Computed values

F-43m GaAs containing 6.9×10²⁰ cm⁻³ of Ca_Ga defects (3.12% of Ga sites), periodic neutral impurities, r2SCAN lattice of the undoped host, spin-orbit coupling neglected; r2SCAN meta-GGA (remark: not checked against measurements); shift on doping of the lowest level into which the valence band edge splits -0.553 eV; spectral weight of the lowest level into which the valence band edge splits 8 %; shift on doping of the second-lowest level into which the valence band edge splits 0.059 eV; spectral weight of the second-lowest level into which the valence band edge splits 90 %
C at the coincidence interface of Mo(110) with β-Si3N4(0001), one solute atom per 1.05 nm², matched at 15:2 surface cells, rotated by 19.5°, Si3N4 strained by 3.6% and 1.5%; RPBE (remark: the same calculation in r2SCAN missed its lab check; an idealized interface, with no sites tried inside the Si3N4; a lower structure may exist; the fracture surfaces are metastable); Rice-Wang change in the work of separation per solute atom (negative if embrittling) (solute on the Mo fracture surface) 0.12 eV
Zr–N bond scission by HCl(aq) in the ZrF3-NH2 cluster model of an oxidized Zr nitride surface, via initial addition of the incoming ligand to the metal, 1 M etchant as a preformed complex, 3 added explicit waters; DLPNO-CCSD(T)/CBS//B3LYP-D4 plus ωB97M-V/SMD solvation (remark: this method missed its lab check; the change with temperature is unreliable; the metal has fewer neighbors than in many solids, so may react far more easily than its film; the metal may hold too few waters; ωB97M-V's barriers on metals are below measured ones); log10 of the Eyring rate per bond in s⁻¹ (80 °C, 1 mol/L of preassociated etchant) 6.3
(101) surface of α-cristobalite SiO2 bearing 2.4 trimethylsiloxy and 2.4 OH groups per square nanometer, C atom (in a molecule with no bond to the surface; bonded to 2 H, N and C) of intact adsorbed (3-aminopropyl)triethoxysilane, θ = 0.61 nm⁻²; PBEsol ΔSCF on r2SCAN+rVV10 geometries (remark: not checked against measurements; one of several forms of this termination); core-level C 1s binding-energy shift (relative to C bonded to 2 H, N and C in gaseous APTES) -0.56 eV
zinc-blende gallium arsenide, antimony-for-gallium substitution (Sb_Ga), most stable configuration of each charge state; DD-r2SCAN; transition level above valence band (+1/0) 1.09 eV; pressure coefficient of the transition level's height above the valence band (+1/0) 19 meV/GPa; pressure coefficient of the transition level's depth below the conduction band (+1/0) 95 meV/GPa
reaction Ru(CH2CHCH2)2(cod)* → Ru(cyclo[CCH2CH2CHCHCH2CH2CH])(CH2CHCH2)2* + H* on Ru(0001) precovered with 10.1 H per nm², 1.59 nm² cell, cod: 1,5-cyclooctadiene; harmonic transition-state theory on RPBE//rev-vdW-DF2 (remark: the search may have missed a lower arrangement of the layer; any barrier to entering the layer is left out; may be too fast, as any rise to the separated fragments isn't counted); log10 of the reaction probability per collision from the gas (300 °C, if the layer doesn't block it) -24.5
monoclinic zirconia [P2_1/c, monoclinic], fluorine-lanthanum pair (F_O–La_Zr), S = 1/2 center of charge +1 and roughly C1 symmetry, on the O site coordinated by 3 Zr at 2.09 Å on average; HSE06 hybrid DFT (remark: a lower, rearranged state exists); net spin on all the F atoms 0.00 electrons; net spin on all the La atoms 0.02 electrons; net spin on all the O atoms 1.01 electrons; net spin on all the Zr atoms -0.03 electrons
alpha-alumina [R-3c, rhombohedral], carbon-silicon pair (C_O–Si_Al), charge 0, spin 1/2, about C1 symmetry, nucleus: O with 4 Al at 1.85 to 1.97 Å, 2.74 Å from the atom with the most spin; r2SCAN on HSE06 geometries; quadrupole coupling eQVzz/h of ¹⁷O 2.20 MHz; net spin on the atom (in its Voronoi cell) 0.037 electrons
carbon-doped oxide (SiCOH) with one CH3 per Si (amorphous Si22C22O33H66 model), reaction Si-CH3 + H2S → Si-SH + CH4 of one molecule with one Si-CH3 bond, one 1.84 Å bond taken as representative, with the attacked Si bonded to O at 1.63, 1.63, 1.63 Å and C at 1.84 Å and the leaving C bonded to 3 H and 1 Si at 111°, 111° and 111° to the bond; rev-vdW-DF2 on r2SCAN+rVV10 geometries (remark: not checked against measurements; the glass is a bond-switching model); energy of the molecule beside the bond before it reacts (relative to the free gas and the empty glass) 0.02 eV
Pt(CH3)Cl(CO)2···In(CH3)2Cl product complex formed by gas-phase ligand exchange between PtCl2(CO)2 and In(CH3)3, singlet state; r2SCAN-D4//ωB97X-D3(BJ) (remark: not checked against measurements); enthalpy at 298 K relative to the separated reactants -158.9 kJ/mol
gaseous Y(OAc)3, name: tris(acetato)yttrium; G0W0@ωB97X-D3(BJ)//ωB97X-D3(BJ) (remark: not checked against measurements); binding energy of occupied level 1 (counted from the highest, with levels of like energy grouped) 11.0 eV; binding energy of occupied level 2 (counted from the highest, with levels of like energy grouped) 11.3 eV; binding energy of occupied level 3 (counted from the highest, with levels of like energy grouped) 11.5 eV; binding energy of occupied level 4 (counted from the highest, with levels of like energy grouped) 12.0 eV; binding energy of occupied level 5 (counted from the highest, with levels of like energy grouped) 14.0 eV; binding energy of occupied level 6 (counted from the highest, with levels of like energy grouped) 14.6 eV
S-covered Cu(100) at a coverage of 11.8 S atoms/nm², starting from the clean surface, reaction 1/2 S2(g) → S(surface), 1.01 nm² slab cell; r2SCAN+rVV10 (remark: this method missed its lab check; a rebuilt layer, which a real surface needn't reach); mean reaction energy (from zero up to this coverage) -1.83 eV; mean reaction energy (from 7.9 per nm² up to this coverage) -0.94 eV
rhombohedral perovskite lanthanum aluminate, palladium interstitial defect (Pd_i); r2SCAN meta-GGA; distance from the Pd atom to its nearest neighbour, O (charge +2) 1.98 Å; distance from the Pd atom to its nearest neighbour, O (charge +1) 2.09 Å; distance from the Pd atom to its nearest neighbour, O (charge 0) 2.11 Å
gaseous W(SiH3)(CH3)5; ωB97X-D3(BJ); dipole moment 2.54 D
niobium arsenide (NbAs) [I4_1md, tetragonal], freestanding 4.12 nm (001) film, 28-atomic-layer slab, asymmetrically terminated, topmost layer Nb; PBEsol on rescaled r2SCAN geometries; density of states at the Fermi level 0.237 states/(eV atom)
Cl/Rh(110) (single adatom); r2SCAN+rVV10 (remark: this method missed its lab check on barriers; the slab's magnetism may be an artefact); hopping diffusion barrier in the easiest direction 0.236 eV